The band of the antisymmetric Hf-Cl stretch of Cl bonded to Hf (the higher in wavenumber of 2 such; one mode per cell) at the reacting site after the step Hf-O-H* + HfCl4 → Hf-O-HfCl3* + HCl (earlier: HfCl4 binds at O-H and loses Cl as HCl, then H2O replaces the grafted group's Cl with OH, releasing HCl (three times)) on α-cristobalite SiO2(101) with 4.9 single silanols per nm² (1.6 nm² cell) was studied in DFT-PBEsol (remark: not checked against measurements; the product may have lower forms; less sure, as it couples to atoms that were held; rough, from few k-points), where its infrared intensity per cell, sum of the two in-plane polarizations equals 6.2 km/mol.
interstitial Co in amorphous GeSe₂ (charge +2, Fermi level at mid-gap, mean over cells' lowest sites) was studied in DFT (r2SCAN) (remark: not checked against measurements; a learned potential made the glass; the guest binds to a flaw of the glass in some cells), where its formation energy in the Co-rich limit (bulk Co reference) equals 0.92 eV and its dissolution energy with respect to a free Co atom equals -3.71 eV.
B4-type AlN with 25% of its cation sites occupied by Sc, columnar dopant ordering along the c axis (stress-free, Al36Sc12N48 cell) was studied in DFT (LDA), where its basal-plane static dielectric constant at fixed strain equals 9.44 and its low-frequency dielectric constant for E ∥ c, clamped cell equals 12.29.
PhSH adsorbed on hydroxylated monoclinic HfO2(-111), with 2.3 terminal OH and 2.3 bridging OH per nm² (coverage 0.76 per nm², intact) was studied in rev-vdW-DF2//r2SCAN+rVV10 (remark: not checked against measurements), where its energy of adsorption, negative when adsorption is favorable equals -1.11 eV.
tetragonal (P42/nmc) Hf0.5Zr0.5O2 with Ca on 6.25% of the cation sites and W on 6.25% of the cation sites (stress-free, one quasi-random Hf14Zr14Ca2W2O64 cell) was studied in HSE06 on r2SCAN+rVV10 geometries (remark: the same calculation in r2SCAN+rVV10 missed its lab check; the tetragonal cell is distorted, and is tetragonal only on average), where its E − E_Pca2_1 equals 0.5 meV per formula unit.
Within r2SCAN+rVV10, Lu/Nb co-doped tetragonal HfO₂ (P42/nmc) with 6.25% Lu and 6.25% Nb on the cation sites (stress-free, one quasi-random Hf28Lu2Nb2O64 cell) (remark: not checked against measurements) is found to have a min(a_pc, b_pc, c_pc) of 5.058 Å, a middle pseudocubic lattice parameter of 5.069 Å and a longest edge of the pseudocubic cell of 5.182 Å.
An In atom (bonded to 6 O; 3.97 Å from the defect) at an O vacancy holding one H (charge -1; as H on metal; the missing O was bonded to 2 In and 2 Ga; nearest metals Ga at 2.1 Å, In at 2.4 Å, Ga at 2.4 Å, In at 2.8 Å and In at 3.2 Å) in amorphous InGaZnO₄ generated with a cooling rate of 270 K/ps was studied in DFT (r2SCAN) (remark: such values missed their lab check, which had only other elements; a learned potential made the glass; it may ionize in a larger cell; metals trap two of the electrons, and in HSE06 such forms are almost never as stable as charge +1; includes a lasting rearrangement of the glass), where its ¹¹⁵In C_Q equals 187 MHz and its EFG tensor asymmetry equals 0.68.
the gas-phase silylation reaction WO₂Cl₂ + Si₂H₆ → WO₂(SiH₃)Cl + SiH₃Cl was studied in CCSD(T)//ωB97X-D3(BJ) (remark: not checked against measurements; DFT didn't confirm the whole path; part of the path wasn't followed, so the barrier may be higher; its basis overbinds saddles with such heavy atoms, so the barrier is probably too low), where its 298 K enthalpy of the transition structure on the singlet PES relative to infinitely separated reactants equals 138.8 kJ/mol.
gaseous ZnI (name: zinc monoiodide) was studied in ωB97X-D3(BJ), where its Hirshfeld charge of the zinc atom equals 0.27 e, its Hirshfeld charge of the iodine atom equals -0.27 e, its Hirshfeld spin on Zn equals 0.79 and its Hirshfeld spin on I equals 0.21.
An As interstitial defect in zinc blende ZnSe in F4̄3m, cubic was studied in DFT (r2SCAN) (remark: the spin is unsure; a lower state may be missing), where its no. of unpaired e⁻ (charge +2) equals 1, its no. of unpaired e⁻ (charge +1) equals 0.0, its no. of unpaired e⁻ (charge 0) equals 1, its no. of unpaired e⁻ (charge -1) equals 0.0, its μ_As in the PAW sphere at defect charge state q = +2 equals 0.24 μB and its μ_As in the PAW sphere at defect charge state q = 0 equals 0.23 μB.
Within r2SCAN+rVV10//rev-vdW-DF2, RuF* → Ru* + F* on C-precovered Ru(0001) (3.9 C/nm²) (1.02 nm² cell) (remark: this method puts whole depositions too far uphill; the search may have missed a lower arrangement of the layer) is found to have a surface reaction energy ΔE, each adsorbate in its own cell of 0.94 eV.
Within transition-state theory on optB88-vdW//r2SCAN+rVV10, MoCl5 adsorbed on pristine NiAl(110) (0.92 nm² cell, gas at 10 Pa) (remark: not checked against measurements) is found to have a lg θ_eq for molecular adsorption at 250 °C, with no reactions considered of 0.0.
Within harmonic transition-state theory on rev-vdW-DF2, the dissociation of adsorbed CH₃NH₂ into adsorbed CH₃NH and H on the Al/Rh-terminated RhAl(110) surface (remark: this method missed its lab check on barriers) is found to have a log10 of the forward rate constant in s⁻¹ at 200 °C of 3.5, a log10 of the forward rate constant in s⁻¹ at 300 °C of 5.2, a log10 of the forward rate constant in s⁻¹ at 400 °C of 6.3, a log10(k_rev/s⁻¹) at 300 °C, per site at unit coverages of 3.8 and a log10 of the probability of reaction per surface impingement from the gas at 300 °C of -2.6.
the reaction 3 Mo(PF3)6(g) + 1/3 Si3H8(g) → Mo3Si(s) + 18 PF3(g) + 4/3 H2(g) was studied in optB88-vdW//rev-vdW-DF2 (remark: this method missed its lab check, putting depositions too far uphill), where its ΔE_el for the reaction equals 8.21 eV, its free energy of reaction, ΔG_r, at 200 °C and a partial pressure of 1 bar for each gas equals -5.45 eV, its free energy of reaction, ΔG_r, at 300 °C and a partial pressure of 1 bar for each gas equals -8.01 eV and its free energy of reaction, ΔG_r, at 400 °C and a partial pressure of 1 bar for each gas equals -10.53 eV.
Within HSE06 (partly with r2SCAN force constants) + T-matrix and Boltzmann transport, a substitutional Cl atom in C in Fd3̄m, cubic (charge +2, 1 unpaired electron, no free-carrier scattering) (remark: the same calculation in r2SCAN missed its lab check on dopants that give free carriers; leaves out scattering by the defect's spin or reorientation; from a small supercell, whose images affect the defect strongly; the force constants are rough) is found to have a lattice heat conductivity for 1 × 10¹⁷ defects per cubic centimetre at 300 K of 2590 W/(m K), a phonon thermal conductivity at 300 K and a defect density of 1 × 10¹⁸ cm⁻³ of 2380 W/(m K), a 300 K lattice thermal conductivity at a defect density of 1E19 cm-3 of 1550 W/(m K) and a lattice thermal conductivity (LTC) with 1 × 10^20 defects/cm^3 at T = 300 K of 591 W/(m K).
Within HISS, Se at the C position in 4H-SiC (on the hexagonal site of C, net spin 0 μB at charge +2 and 1 μB at charge +1) (remark: this method missed its lab check) is found to have a (2+/+) double donor level above the valence band of 2.91 eV and a (2+/+) double donor level below the conduction band of 0.77 eV.